Formula & System & Method & Remark & Result \\
\hline
hydroxylated monoclinic HfO2(-111), with 2.3 terminal OH, 2.3 bridging OH and 2.3 H2O per nm² & one impact of a neutral 50 eV Ar atom, incident along the normal, on a line that passes 1.16 Å from H 0.2 Å above the top and 1.18 Å from O 0.3 Å below the top, slab at 0 K & r2SCAN molecular dynamics & not checked against measurements; a longer run might end differently; one trajectory, not a mean & count of broken slab bonds among the remaining atoms after relaxation 4; number of bonds created between the surviving slab atoms after relaxation 4 \\
bare Cu(111) surface & one impact of a neutral 50 eV Ar atom, projectile launched 75° from the normal, aimed to miss one top-layer copper atom by 1.76 Å and another by 1.16 Å, 0 K substrate & r2SCAN molecular dynamics & not checked against measurements; one trajectory, not a mean & number of substrate bonds left broken 0.00 \\
GaN(0001) with θ(Cl) = 3/4 ML, 1 ML being one per top Ga & one impact of a neutral 25 eV Ar atom, perpendicular incidence, path 1.42 Å from Cl lying 1.8 Å above the top and 0.16 Å from Ga lying 0.1 Å below the top, slab temperature 0 K & r2SCAN molecular dynamics & not checked against measurements; one trajectory, not a mean & count of broken slab bonds among the remaining atoms after relaxation 9; number of bonds created between the surviving slab atoms after relaxation 7 \\
α-quartz SiO$_2$(0001), bare and closed by Si–O–Si bridges & one impact of a neutral 25 eV Ar atom, incident along the normal, aimed at a point 0.1 Å from the highest Si atom, on a line that passes 1.57 Å from O at the top and 1.51 Å from O 0.1 Å below the top, slab at 0 K & r2SCAN molecular dynamics & not checked against measurements; one trajectory, not a mean & number of substrate bonds left broken 0.00 \\